| crystal | case | theory | ionization energy [eV] |
|---|---|---|---|
| VReS4 | 2D form | LDA | 5.9 |